Calculated properties

With HSE06, we obtain for an iron-on-gallium substitution complexed with a nitrogen self-interstitial in GaN (gallium nitride) (charge 0, spin 2, about Cs symmetry, nucleus: Ga with 4 N at 1.86 to 1.92 Å, 3.49 Å from the atom with the most spin) an e²qQ/h for ⁶⁹Ga of 28.5 MHz, a η of 0.33, a Voronoi spin population of the atom of -0.008 electrons, a l = 0 projected spin population in the atom's PAW sphere of -0.005 electrons, a net p-electron spin within the atom's projector augmented-wave sphere of -0.018 electrons and a d-orbital spin population in the atom's PAW sphere of 0.002 electrons.
With r²SCAN on HSE06 geometries, we obtain for an arsenic-on-gallium substitution in monoclinic gallium oxide (charge +1, spin 1/2, on the Ga site with 4 O at a mean 1.84 Å, about Cs symmetry, nucleus: Ga with 4 O at 1.83 to 1.86 Å, 5.89 Å from the atom with the most spin) (remark: this charge is never the stable one) an e²qQ/h for ⁶⁹Ga of 14.0 MHz and a Voronoi spin population of the atom of 0.003 electrons.